Compound	Space group	Case	Theory	Boron Bader net charge at a total defect charge of +3 [e]	Boron Bader net charge at a total defect charge of +1 [e]	Boron Bader net charge at a total defect charge of 0 [e]	Boron Bader net charge at a total defect charge of -1 [e]
Mg3CdTe4	P-43m	interstitial B, an ordered alloy	r2SCAN+rVV10	0.10	-0.05	-0.43	-0.82